PBEsol predicts that neutral v(Ba) (site 2 of 2) in 4H-barium manganite (periodic cell with 40 atoms) (remark: not the ground state) has a net spin magnetization integrated over the cell of 22 μB and a largest local magnetic moment (spin contribution) of 2.275 μB. PBE+D3(BJ) predicts that orthorhombic SrBiO2I (100) (Cmcm, orthorhombic) (11.7 Å thick) (remark: doubtful: it includes the strain energy of another functional's geometry) has a surface energy of 1.04 J/m². PBE gives neutral v(W) (site 3 of 3) in trigonal hafnium tungsten nitride HfWN2 (P3, trigonal) (periodic cell with 36 atoms) an electronic density of states near the Fermi level (within about 0.4 eV) of 0.228 states/eV per atom. PBE predicts that tetragonal CsKAgBiI4Br2 (I-4m2, tetragonal) has a calculated energy band gap of 0.81 eV. PBE+D3(BJ) gives a neutral Ta vacancy in TaWS2Se2 (P-6m2) (24-atom cell, from the pure elements) a formation energy E_f of 3.66 eV. r2SCAN+D3(BJ)-ATM+SOC gives an atomically thin sheet of monoclinic SbNbS4 (P2/m, monoclinic) (1L) an electronic density of states near the Fermi level (within about 0.2 eV) of 0.181 states/eV per atom. PET-OMat-S (machine-learned potential) predicts that tetragonal Cs2Li2BrCl3 (P-4m2, tetragonal) has an E_form of -1.98 eV atom⁻¹. LDA predicts that a (10-10) film of PdAuSn2 (about 15 Å thick) has an electronic density of states near the Fermi level (within about 0.2 eV) of 0.461 states/eV per atom. PBEsol predicts that orthorhombic Ta2AsP (Amm2, orthorhombic) has an average volume per atom of 16.2 A^3/atom. PBE gives a (10-10)-oriented surface of gallium nitride (GaN) (11.2 Å thick) an ionization energy of 5.67 eV. When GaN (P63mc) is measured, the ionisation energy is 7.5 eV (p-type; sum of electron affinity and band gap). r²SCAN predicts that Nb substituting for Ti in geikielite (MgTiO3) (R-3) (25% Nb) has a net spin magnetization integrated over the cell of 0.999 μB and a largest local magnetic moment (spin contribution) of 0.410 μB. PBE predicts that WC-type tantalum nitride has an elastic modulus C33 of 807.1 GPa and an elastic modulus C44 of 233.8 GPa.